Calculated properties

reaction Rh(C2H4)2(acac)(g) → Rh(s) + 2 C2H4(g) + 3/2 C2H2(g) + 2 CO(g) + 2 H2(g), acac: acetylacetonate
functional: r2SCAN+rVV10//rev-vdW-DF2
remark: this method missed its lab check, putting depositions too far uphill
ΔE_elec of reaction: 7.59 eV
Gibbs free energy of reaction at 200 °C and 1 bar partial pressure of each gas: 2.17 eV
Gibbs free energy of reaction at 300 °C and 1 bar partial pressure of each gas: 1.20 eV
Gibbs free energy of reaction at 400 °C and 1 bar partial pressure of each gas: 0.24 eV

reaction Ru(MeCp)2(g) + 17/2 CH3OH(g) → Ru(s) + 17/2 CO(g) + 12 CH4(g)
functional: rev-vdW-DF2
remark: this method missed its lab check, putting depositions too far uphill
ΔE_elec of reaction: 0.54 eV
Gibbs free energy of reaction at 200 °C and 1 bar partial pressure of each gas: -8.00 eV
Gibbs free energy of reaction at 300 °C and 1 bar partial pressure of each gas: -9.52 eV
Gibbs free energy of reaction at 400 °C and 1 bar partial pressure of each gas: -11.03 eV

the reaction MoOCl4(g) + 1/2 (CH3)3CNH2(g) → Mo(s) + 1/2 CH3CN(g) + CO(g) + 4 HCl(g)
functional: r2SCAN+rVV10//rev-vdW-DF2
remark: this method missed its lab check, putting depositions too far uphill
ΔE_elec of reaction: 4.21 eV
Gibbs free energy of reaction at 200 °C and 1 bar partial pressure of each gas: 1.01 eV
Gibbs free energy of reaction at 300 °C and 1 bar partial pressure of each gas: 0.44 eV
Gibbs free energy of reaction at 400 °C and 1 bar partial pressure of each gas: -0.12 eV

reaction Ir(CH2CHCHCH2)Cp(g) + 30/13 H2O(g) → Ir(s) + 10/13 CpH(g) + CH2CHCHCH2(g) + 15/13 CO2(g) + 5/2 H2(g)
functional: r2SCAN+rVV10//rev-vdW-DF2
remark: this method missed its lab check, putting depositions too far uphill
ΔE_elec of reaction: 0.58 eV
Gibbs free energy of reaction at 200 °C and 1 bar partial pressure of each gas: -1.26 eV
Gibbs free energy of reaction at 300 °C and 1 bar partial pressure of each gas: -1.54 eV
Gibbs free energy of reaction at 400 °C and 1 bar partial pressure of each gas: -1.83 eV